compound	space group	theory	lowest optical phonon at the zone centre (negative if imaginary) [cm⁻¹]
Al7P6Sb	R3m, rhombohedral	PET-OMat-S (machine-learned potential)	42.69